First-principles data

formula; space group; case; functional; remark; result
SiO2-covered Si(001); -; "O atom (bonded to 2 Si at 1.62 to 1.64 Å with an angle of 118°; 2.7 Å from the defect's centre; 4.8 Å into the amorphous SiO2 from the interface) at an O vacancy (charge 0; 3.1 Å into the amorphous SiO2 from the interface) in a stack"; hybrid DFT (HSE06); one small model of the interface; ground-state intrinsic atomic orbital charge q_IAO of O -0.92 e
clean TiN(100); -; "reaction [C4H9O3P]H* + MoOCl4 → [C4H9O3P]MoOCl3* + HCl at a full inhibitor layer of butylphosphonic acid (bound by BuPO3H2 → PC4H10O3* + ½ H2; 5.6 per nm²), less one molecule per cell,, 1.78 nm² supercell, gas pressure 10 Pa"; transition-state theory on r2SCAN+rVV10; "not checked against measurements; each molecule is taken to wait as the bound ion; the adsorbed precursor is ionized, so this holds only at about one per cell; with estimated vibrations"; "log10 of the net rate per site in s⁻¹ at 250 °C, ignoring competing reactions 1.7; log10 of the net rate per site in s⁻¹ at 400 °C, ignoring competing reactions 3.6; log10 of the net rate per site in s⁻¹ at 550 °C, ignoring competing reactions 3.5"
Fe monomer on Fe(100); -; -; transition-state theory on r2SCAN+rVV10; "this method missed its lab check on barriers; the prefactor is assumed, and may be tenfold off"; "exchange frequency per pathway with a surface atom at 25 °C 2.9e-12 s⁻¹; exchange frequency per pathway with a surface atom at 100 °C 2.9e-07 s⁻¹; exchange frequency per pathway with a surface atom at 250 °C 0.15 s⁻¹; exchange frequency per pathway with a surface atom at 400 °C 240 s⁻¹"
N on O's site in amorphous In-Ga-Zn oxide (In:Ga:Zn = 2:1:1); -; at an O site originally bonded to Zn at 1.98 Å, In at 2.07 Å, In at 2.15 Å, In at 2.28 Å; HSE06 (relaxed in HSE06); "a learned potential made the glass; not checked against measurements, and a related check on crystals missed; one site in one model"; "donor ionization energy (1+/0) 0.16 eV; (0/1-) CTL below the CBM 1.09 eV; (1+/1-) CTL above the VBM 1.71 eV; (1+/0) CTL above the VBM 2.17 eV; acceptor ionization energy (0/1-) 1.24 eV"
bare (110) face of molybdenum; -; full inhibitor layer of trimethylamine (bound by NMe3 → C3H8N* + ½ H2), surface cell area 1.54 nm², 3.3 molecules nm⁻²; r2SCAN+rVV10; its electronic state is in doubt; work function 2.33 eV
bilayer of WSSe (Se-W-S from the bottom) on WSe2 in AbA AcA stacking; -; stacking sequence read from the bottom up, capital letters denote anions, lattice-matched by strain; optB86b-vdW; "not checked against measurements; sensitive to the choice of valence shells"; "relative stacking energy (AbA BaB set to zero) 71.06 meV per unit cell; van der Waals gap (distance between facing atomic planes) 3.770 Å"
N-terminated rock-salt TaN(111) / L12 Al3Sc(111) junction; -; lower crystal first, 13:4 ratio of surface cells, max. strain 1.6%, 14° between close-packed directions of adjacent crystals; DFT (r2SCAN); "an idealized interface; a lower structure may exist"; "interlayer spacing (between the lower TaN and the upper Al3Sc) 1.51 Å; smallest nearest-neighbour N–Al separation between the lower TaN and upper Al3Sc crystals 1.87 Å; smallest nearest-neighbour N–Sc separation between the lower TaN and upper Al3Sc crystals 2.12 Å; smallest nearest-neighbour Ta–Al separation between the lower TaN and upper Al3Sc crystals 2.86 Å; smallest nearest-neighbour Ta–Sc separation between the lower TaN and upper Al3Sc crystals 2.98 Å"
Ag(111) (clean surface); -; ordered monolayer of the thiol C4H10S (R-SH → RS* + ½ H2, R = butyl), surface density 5.56 molecules per nm², 2 in each cell; rev-vdW-DF2; "this kind of calculation missed its lab check; without the metal adatoms that real thiolates bind; such changes were mostly too negative"; coating-induced work function change -0.96 eV
Ni2Al3; P-3m1, trigonal; aluminum-site ruthenium, Al 2d site; DFT-PBEsol; not checked against measurements; "defect formation energy relative to the lowest-energy Ru site at the Ni-rich limit where a native defect becomes spontaneous 2.42 eV; defect formation energy relative to the lowest-energy Ru site at the Al-rich limit where a native defect becomes spontaneous 3.18 eV; E_f − E_f,min for Ru sites at mid-range chemical potentials 2.72 eV"
amorphous mixed oxide of indium, gallium and zinc in the atomic proportions 1:3:2; -; Ga atom (bonded to 4 O at 1.83 to 1.89 Å), pristine, quenched model 4; LAK on r2SCAN geometries; "such values missed their lab check; a learned potential made the glass"; ⁷¹Ga quadrupole coupling C_Q (eQV_zz/h) 13.9 MHz
single WSe2 sheet; -; recoil ejection of Se from the surface, T = 0 K, cell area A = 1.51 nm², E_recoil = 6.259 eV, outward and ⊥ surface, outermost Se bound to 3 substrate W atoms, single trajectory; r2SCAN molecular dynamics; -; "instantaneous restoring force experienced by Se at time 14.93 fs 3.90 eV/Å; instantaneous restoring force experienced by Se at time 32.44 fs 3.55 eV/Å; instantaneous restoring force experienced by Se at time 52.03 fs 2.79 eV/Å; instantaneous restoring force experienced by Se at time 86.06 fs 0.50 eV/Å; instantaneous restoring force experienced by Se at time 128.06 fs 0.30 eV/Å; instantaneous restoring force experienced by Se at time 176.06 fs 0.19 eV/Å"
beta-Si3N4; P63/m; P on N's site, charge 0, on the N site with 3 Si at 1.73 to 1.74 Å, atom: N with 3 Si at 1.75 Å, 4.8 Å from the defect; DFT (r2SCAN); -; "N Bader charge q (ground state) -2.31 e; N Bader charge variation ΔQ with respect to the perfect lattice 0.00 e"